Simulation summary

PdAg<sub>2</sub>Al<sub>6</sub> in No. 71 by r²SCAN => elastic modulus c<sub>11</sub> 155 GPa, elastic modulus c<sub>12</sub> 83.5 GPa, elastic modulus c<sub>13</sub> 65.1 GPa, elastic modulus c<sub>22</sub> 131 GPa, elastic modulus c<sub>23</sub> 85.5 GPa, elastic modulus c<sub>33</sub> 152 GPa
Cs2HgCl4 in Pnma by r2SCAN+rVV10 => elastic modulus c<sub>44</sub> 1.9 GPa, elastic modulus c<sub>55</sub> 5.2 GPa, elastic modulus c<sub>66</sub> 0.0 GPa
hexagonal BaPtO3 (barium platinate) in No. 186 by r²SCAN => elastic modulus c<sub>11</sub> 115 GPa, elastic modulus c<sub>12</sub> 41.0 GPa, elastic modulus c<sub>13</sub> 28.5 GPa, elastic modulus c<sub>33</sub> 237 GPa, elastic modulus c<sub>44</sub> 10.4 GPa
Ti<sub>6</sub>CSe<sub>2</sub> in No. 12 by r²SCAN => elastic modulus c<sub>11</sub> 172 GPa, elastic modulus c<sub>12</sub> 113 GPa, elastic modulus c<sub>13</sub> 119 GPa, elastic modulus c<sub>22</sub> 256 GPa, elastic modulus c<sub>23</sub> 101 GPa, elastic modulus c<sub>33</sub> 251 GPa
SrTa<sub>4</sub>S<sub>8</sub> in No. 2 by r2SCAN+rVV10 => elastic modulus c<sub>44</sub> 18.0 GPa, elastic modulus c<sub>55</sub> 21.6 GPa, elastic modulus c<sub>66</sub> 69.5 GPa, elastic modulus c<sub>14</sub> 0.0 GPa, elastic modulus c<sub>15</sub> 2.0 GPa, elastic modulus c<sub>16</sub> 0.0 GPa
La<sub>3</sub>Mg<sub>2</sub>Ni<sub>4</sub> in No. 12 by r²SCAN => elastic modulus c<sub>11</sub> 81.4 GPa, elastic modulus c<sub>12</sub> 61.4 GPa, elastic modulus c<sub>13</sub> 36.7 GPa, elastic modulus c<sub>22</sub> 81.0 GPa, elastic modulus c<sub>23</sub> 60.6 GPa, elastic modulus c<sub>33</sub> 67.4 GPa
SrRhSi<sub>2</sub> in No. 11 by r²SCAN => elastic modulus c<sub>44</sub> 71.0 GPa, elastic modulus c<sub>55</sub> 55.1 GPa, elastic modulus c<sub>66</sub> 64.2 GPa, elastic modulus c<sub>15</sub> -3.2 GPa, elastic modulus c<sub>25</sub> 16.2 GPa, elastic modulus c<sub>35</sub> -13.3 GPa
AgZn6Ga2 in Immm by r²SCAN => elastic modulus c<sub>44</sub> 52.6 GPa, elastic modulus c<sub>55</sub> 16.5 GPa, elastic modulus c<sub>66</sub> 65.6 GPa
YbNi<sub>2</sub>Si<sub>2</sub> in No. 139 by r²SCAN => elastic modulus c<sub>11</sub> 217 GPa, elastic modulus c<sub>12</sub> 69.9 GPa, elastic modulus c<sub>13</sub> 95.8 GPa, elastic modulus c<sub>33</sub> 217 GPa, elastic modulus c<sub>44</sub> 83.7 GPa, elastic modulus c<sub>66</sub> 50.6 GPa
SrCuGa<sub>2</sub> in No. 63 by r²SCAN => elastic modulus c<sub>44</sub> 25.2 GPa, elastic modulus c<sub>55</sub> 50.5 GPa, elastic modulus c<sub>66</sub> 14.9 GPa
ZrNiRhZn in No. 119 by r²SCAN => elastic modulus c<sub>11</sub> 212 GPa, elastic modulus c<sub>12</sub> 151 GPa, elastic modulus c<sub>13</sub> 152 GPa, elastic modulus c<sub>33</sub> 229 GPa, elastic modulus c<sub>44</sub> 80.6 GPa, elastic modulus c<sub>66</sub> 104 GPa
Cr<sub>2</sub>TeSe<sub>2</sub> in No. 71 by r²SCAN => elastic modulus c<sub>11</sub> 109 GPa, elastic modulus c<sub>12</sub> 31.0 GPa, elastic modulus c<sub>13</sub> 38.0 GPa, elastic modulus c<sub>22</sub> 143 GPa, elastic modulus c<sub>23</sub> 32.4 GPa, elastic modulus c<sub>33</sub> 82.5 GPa
CuInHfS<sub>3</sub> in No. 11 by r²SCAN => elastic modulus c<sub>44</sub> 29.8 GPa, elastic modulus c<sub>55</sub> 19.7 GPa, elastic modulus c<sub>66</sub> 15.5 GPa, elastic modulus c<sub>15</sub> -0.2 GPa, elastic modulus c<sub>25</sub> 0.3 GPa, elastic modulus c<sub>35</sub> 24.1 GPa
EuSnP in No. 129 by r2SCAN+rVV10 => elastic modulus c<sub>11</sub> 96.2 GPa, elastic modulus c<sub>12</sub> 47.1 GPa, elastic modulus c<sub>13</sub> 10.2 GPa, elastic modulus c<sub>33</sub> 157 GPa, elastic modulus c<sub>44</sub> 23.1 GPa, elastic modulus c<sub>66</sub> 60.3 GPa
BaPd<sub>2</sub>Ga<sub>3</sub> in No. 63 by r²SCAN => elastic modulus c<sub>11</sub> 119 GPa, elastic modulus c<sub>12</sub> 68.6 GPa, elastic modulus c<sub>13</sub> 46.2 GPa, elastic modulus c<sub>22</sub> 129 GPa, elastic modulus c<sub>23</sub> 71.9 GPa, elastic modulus c<sub>33</sub> 149 GPa
C11H14N2O2 in C2/c by r2SCAN+rVV10 => elastic modulus c<sub>46</sub> -0.8 GPa
Co<sub>2</sub>Te<sub>3</sub>O<sub>8</sub> in No. 15 by r2SCAN+U => elastic modulus c<sub>44</sub> 22.7 GPa, elastic modulus c<sub>55</sub> 42.9 GPa, elastic modulus c<sub>66</sub> 19.6 GPa, elastic modulus c<sub>15</sub> 1.1 GPa, elastic modulus c<sub>25</sub> 6.9 GPa, elastic modulus c<sub>35</sub> -4.1 GPa
Sc<sub>2</sub>Ir<sub>2</sub>Zn in No. 71 by r²SCAN => elastic modulus c<sub>11</sub> 216 GPa, elastic modulus c<sub>12</sub> 144 GPa, elastic modulus c<sub>13</sub> 104 GPa, elastic modulus c<sub>22</sub> 287 GPa, elastic modulus c<sub>23</sub> 81.5 GPa, elastic modulus c<sub>33</sub> 211 GPa
SrLaCuGaO<sub>5</sub> in No. 8 by r²SCAN => elastic modulus c<sub>11</sub> 208 GPa, elastic modulus c<sub>12</sub> 93.0 GPa, elastic modulus c<sub>13</sub> 60.9 GPa, elastic modulus c<sub>22</sub> 207 GPa, elastic modulus c<sub>23</sub> 93.1 GPa, elastic modulus c<sub>33</sub> 204 GPa
Mg<sub>3</sub>TeO<sub>6</sub> in No. 146 by r²SCAN => elastic modulus c<sub>11</sub> 287 GPa, elastic modulus c<sub>12</sub> 106 GPa, elastic modulus c<sub>13</sub> 79.0 GPa, elastic modulus c<sub>33</sub> 263 GPa, elastic modulus c<sub>44</sub> 81.8 GPa, elastic modulus c<sub>14</sub> 13.2 GPa
LaAuS<sub>2</sub> in No. 11 by r2SCAN+rVV10 => elastic modulus c<sub>46</sub> -0.9 GPa
RbCuNpS<sub>3</sub> in No. 63 by r²SCAN => elastic modulus c<sub>44</sub> 9.6 GPa, elastic modulus c<sub>55</sub> 32.2 GPa, elastic modulus c<sub>66</sub> 18.9 GPa
LaPt4Ga6 in P-6m2 by r²SCAN => elastic modulus c<sub>11</sub> 192 GPa, elastic modulus c<sub>12</sub> 116 GPa, elastic modulus c<sub>13</sub> 119 GPa, elastic modulus c<sub>33</sub> 196 GPa, elastic modulus c<sub>44</sub> 52.7 GPa
La<sub>8</sub>PTe<sub>4</sub>S<sub>3</sub> in No. 166 by r2SCAN+rVV10 => elastic modulus c<sub>11</sub> 118 GPa, elastic modulus c<sub>12</sub> 36.6 GPa, elastic modulus c<sub>13</sub> 53.8 GPa, elastic modulus c<sub>33</sub> 106 GPa, elastic modulus c<sub>44</sub> 56.6 GPa, elastic modulus c<sub>14</sub> -24.9 GPa